Crystal & Symmetry & Case & Method & E_form [eV/atom] & experiment \\
\hline
Ni2CuSi4 & R-3m & - & r2SCAN & -0.28 & - \\
SiAs4Te7 & P-3m1 & - & r2SCAN+D4 & 0.05 & - \\
Tb2Rh4Ga3 & Cmce & - & r2SCAN & -0.92 & - \\
GdCu6O8I & Fm-3m & - & r2SCAN+U & -1.20 & - \\
FeTiSbO6 & P42nm & - & r2SCAN+U & -2.22 & - \\
MgHf2O5 & Cmcm & - & r2SCAN & -3.55 & - \\
CuCd4Se5 & I-4 & - & r2SCAN & -0.60 & - \\
Ca3Ti2Si3O12 garnet & - & - & r2SCAN & -3.27 & - \\
ZnAlSbTe & Pca21 & - & PBEsol & -0.25 & - \\
La2MgSb4 & P-4m2 & - & vdW-DF-cx & -0.85 & - \\
Sc2Mg2Rh & I4/mmm & - & r2SCAN & -0.45 & - \\
Zr4Co7Si6 & Im-3m & - & r2SCAN & -0.71 & - \\
Rb3CuO2 & P21/c & - & r2SCAN+U & -1.18 & - \\
α-PbO2-type calcium chloride & - & - & r2SCAN & -2.74 & CaCl2 (hydrophilite, Pnnm): formation enthalpy -795.8 kJ/mol (298.15 K) \\
Mn5Si3-type Y5Si3 & - & - & r2SCAN & -0.78 & - \\
Sc5TaC4 & C2/m & - & r2SCAN & -0.68 & - \\
ZnAlAsSe & Pmn21 & - & r2SCAN+rVV10 & -0.72 & - \\
lutetium pyrosilicate (Lu2Si2O7) & C2/m & - & HSE06 & -3.35 & - \\
La3TlO & Pm-3m & - & r2SCAN & -1.54 & - \\
Mn3Al2Ge & C2/m & without spin polarization & r2SCAN & 0.17 & - \\
Ag6ZnIn2 & P42/mnm & - & r2SCAN & -0.03 & - \\
NaSb3O4Cl2 & Amm2 & - & r2SCAN+rVV10 & -1.56 & - \\
ilmenite-type ZnSnO3 & R-3 & - & r2SCAN & -1.72 & - \\
MnCu4Sn & F-43m & - & r2SCAN & -0.04 & - \\